First-principles data

Compound	Symmetry	Theory	ΔHf [eV/atom]
Au2C	P42/mnm	PET-MAD-S 1.6 (machine-learned potential)	1.36
MoMg₂N₂Br	P6̄m2	PBEsol	-0.60
Al₃PtLa	I4mm	PBE	-0.86
SrGeSe₃	R32	r²SCAN	-0.78